Q: What does SG4 give for Cu₆Pb in R3̄m, no. 166?
A: The formation enthalpy is 0.16 eV/atom.